When tetragonal IrLaRbO4 (space group I4mm) is calculated with rSCAN, the near-Fermi-level density of states (DOS, window half-width ≈ 0.2 eV) is 0.583 states/eV per atom. We ran LDA on rhombohedral GaAlO3 (space group R3c) ((0001) biaxial strain, ε = +3.6%) (remark: without LO-TO splitting) and found that its highest phonon wavenumber at q = 0 (without LO–TO splitting) is 671 cm-1. We ran PBE on rhombohedral Sn4Ir3Pt (space group R3) and found that its electronic DOS g(EF) is 0.454 states/eV per atom. When a sheet of SnI2 is calculated with PBEsol, the ionization energy is 5.8 eV. When monoclinic Si5GeN8 (space group Pm) is calculated with GFN1-xTB (tight binding), the electron band mass is 0.88 m0. When MgHgZn2O4 (space group P3m1) is calculated with MACE-MPA-0 (machine-learned potential), the mean atomic volume is 14 Å3/atom. When tetragonal NiLi2H4 (space group I4/mmm) is calculated with LDA, the electron band mass is 0.40 m0. When a sheet of Ga4N3Cl3 (+1% uniaxial strain along a shortest lattice vector) is calculated with HSE06@PBE (remark: doubtful), the ionization energy is 7.5 eV. We ran LDA on orthorhombic Hf3SrBa2O9 (space group Cmmm) and found that its calculated min. direct gap is 3.663 eV. We ran PBEsol+D3(BJ) on trigonal Mg8S7Se (space group P3m1) and found that its directionally averaged hole effective mass (harmonic mean) is 0.708 m0. When a two-dimensional structure of Ge4Te3S (+2.4% in-plane biaxial strain) is calculated with PBE0@PBE, the calculated band-gap energy is 2.1 eV. When trigonal MoVN2 (space group P-3m1) is calculated with PBEsol, the mean atomic volume is 9 Å3/atom. We ran r²SCAN+SOC on orthorhombic LaOH (space group Fddd) (pressure: 9 GPa) and found that its calculated min. direct gap is 2.574 eV. We ran mBJ on triclinic Na4PbO4 (sodium orthoplumbate) (space group P-1) (with the lattice vectors of Na4SnO4) and found that its calculated min. direct gap is 3.429 eV. We ran r2SCAN on monoclinic BaSeS (space group Cc) and found that its bulk elastic modulus is 35 GPa. We ran PBEsol on orthorhombic BaTiO3 (barium titanate) (space group Amm2) ((001) biaxial strain, ε = -1.6%) and found that its calculated band-gap energy is 2.1 eV. When unstrained BaTiO3 (perovskite, P4mm) is measured, the band gap is 3.3 eV (approximate).